Task: estimate the RPBE//rev-vdW-DF2 result for the reaction C$_2$H$_2$* → CHC* + H* on Ru/Si-terminated CsCl-type RuSi(110) precovered with 14.4 Si per nm² (surface cell area 0.97 nm²) (remark: an adsorbed state may be short-lived; the surface itself rearranges; the barrier may be too high, as the path starts above the reactants' lowest state; the barrier may be too low, as DFT didn't follow the whole path).
Answer: reverse activation energy relative to the separately adsorbed products 1.09 eV

Task: estimate the rev-vdW-DF2 result for the reaction W(CH3)* → W* + CH3* on Si-terminated tetragonal WSi2(112) precovered with 4.8 CH per nm² (surface cell area 1.24 nm²) (remark: this method missed its lab check on clean surfaces' barriers; the layer rearranges into a higher form than its reference, and a lower one may exist; the surface itself rearranges; only an estimate, as no saddle converged).
Answer: reverse activation energy relative to the separately adsorbed products 1.63 eV

Task: estimate the RPBE//rev-vdW-DF2 result for N$_2$H$_4$* → NH$_2$NH* + H* on Rh(211) precovered with 2.8 CH$_2$CHCH$_2$/nm² (surface cell area 1.07 nm²) (remark: the layer rearranges into a higher form than its reference, and a lower one may exist).
Answer: reverse activation energy relative to the separately adsorbed products 0.79 eV

Task: estimate the rev-vdW-DF2 result for HCOOH* → HCOO* + H* on Mo(321) precovered with 3.0 (CH$_3$)$_3$CN/nm² (surface cell area 1.67 nm²) (remark: this method missed its lab check on clean surfaces' barriers; the layer rearranges into a higher form than its reference, and a lower one may exist; the layer has a lower arrangement that the search missed; counts from the reactant's rearranged layer; the search may have missed a lower arrangement of the layer).
Answer: reverse activation energy relative to the separately adsorbed products 2.13 eV

Task: estimate the RPBE//rev-vdW-DF2 result for the reaction SiCl* → Cl* + Si* on Ni-terminated δ-Ni2Si(100) (axes b < a < c) precovered with 15.3 Si per nm² (1.05 nm² cell) (remark: the barrier may be too high, as the path starts above the reactants' lowest state).
Answer: reverse activation energy relative to the separately adsorbed products 1.02 eV

Q: What does optB88-vdW//rev-vdW-DF2 give for HCOOH* → CHOH* + O* on Ru(0001) with 1.3 2,3-dimethylbutadiene molecules per nm² preadsorbed (1.59 nm² cell, dmbd: 2,3-dimethylbutadiene) (remark: the same calculation in rev-vdW-DF2 missed its lab check on clean surfaces' barriers; an adsorbed state may be short-lived)?
A: The reverse activation energy relative to the separately adsorbed products is 1.18 eV.

Task: estimate the rev-vdW-DF2 result for the decomposition of SiHCl$_3$* to SiCl$_3$* + H* over silicon-terminated Mo$_3$Si(110) with preadsorbed nitrogen (11.8 atoms/nm²) (surface cell area 1.35 nm²) (remark: this method missed its lab check on clean surfaces' barriers; the surface itself rearranges; the layer rearranges into a lower form than its reference; the layer rearranges into a higher form than its reference, and a lower one may exist; the layer has a lower arrangement that the search missed; counts from the reactant's rearranged layer; may include a further rebuilding of the surface).
Answer: reverse activation energy relative to the separately adsorbed products 1.95 eV

Q: What does RPBE//rev-vdW-DF2 give for Si$_3$H$_8$* → SiH$_3$SiH$_2$SiH$_2$* + H* on TaSi$_2$(10$\bar{1}$2), Si-terminated, 3.9 N(CH$_3$)$_2$ nm⁻² precoverage (surface cell area 1.53 nm²) (remark: the surface itself rearranges; the layer rearranges into a higher form than its reference, and a lower one may exist; an adsorbed state may be short-lived)?
A: The reverse activation energy relative to the separately adsorbed products is 1.15 eV.

Q: What does rev-vdW-DF2 give for dissociation of adsorbed HCN into CH* and N* on the Al/Sc-terminated (111) surface of Al$_3$Sc at a N precoverage of 12.1 nm⁻² (surface cell area 1.16 nm²) (remark: this method missed its lab check on clean surfaces' barriers; the surface itself rearranges; the layer rearranges into a higher form than its reference, and a lower one may exist; the layer rearranges into a lower form than its reference; the layer has a lower arrangement that the search missed; may include a further rebuilding of the surface)?
A: The reverse activation energy relative to the separately adsorbed products is 2.46 eV.

Task: estimate the RPBE//rev-vdW-DF2 result for hydrogen transfer to the surface (SiH$_3$Cl* → SiH$_2$Cl* + H*) on Si-terminated NbSi$_2$(10$\bar{1}$2) with an initial Si adatom density of 13.7 nm⁻² (surface cell area 1.53 nm²) (remark: the surface itself rearranges; the layer has a lower arrangement that the search missed).
Answer: reverse activation energy relative to the separately adsorbed products 1.62 eV

Task: estimate the r2SCAN+rVV10//rev-vdW-DF2 result for AlH(CH$_3$)$_2$(a) → AlH(CH$_3$)(a) + CH$_3$(a) on Al-terminated Al$_3$Ta(110) with 8.6 adsorbed CH$_3$O per nm² (surface cell area 1.4 nm²) (remark: the same calculation in rev-vdW-DF2 missed its lab check on clean surfaces' barriers; the surface itself rearranges; the layer rearranges into a lower form than its reference; an adsorbed state may be short-lived; the layer rearranges into a higher form than its reference, and a lower one may exist; the layer has a lower arrangement that the search missed; only an estimate, as no saddle converged).
Answer: reverse activation energy relative to the separately adsorbed products 1.00 eV

Task: estimate the optB88-vdW//rev-vdW-DF2 result for Ni(CO)$_4$(ads) → Ni(CO)$_3$(ads) + CO(ads) on NiAl(110) (Al/Ni termination, Al precoverage 12.8 nm⁻²) (surface cell area 0.94 nm²) (remark: the same calculation in rev-vdW-DF2 missed its lab check on clean surfaces' barriers; the surface itself rearranges; the saddle has no imaginary mode on a rigid slab).
Answer: reverse activation energy relative to the separately adsorbed products 0.85 eV